Simulation summary

CuCoCr4S8 in F-43m, neutral S vacancy (next to 1 Co and 3 Cr), 28-atom cell
functional: rMS-RPBEl
density of states within about 0.4 eV of the Fermi energy: 0.240 states/eV per atom
spin polarisation in the vicinity of the Fermi level: 48.46 %
net spin magnetisation per cell: 29.36 Bohr magnetons
maximum site-projected spin moment: 3.085 Bohr magnetons

(11-20) MgLaPdAg surface in #160, d_slab = 4.6 Å
functional: HSE06
remark: doubtful: it includes the strain energy of another functional's geometry
surface energy σ: 0.89 J/m^2

Sc3Pd2Ge4 in #12, neutral V_Sc defect (13-fold site), 27-atom cell, μi = μi(pure element)
functional: r2SCAN
E_form: 3.35 eV

Cs2PdF4 in #123
functional: revPBE0
computed widest gap in the density of states around EF: 4.833 eV
computed energy separation between the highest filled and lowest empty states: 4.833 eV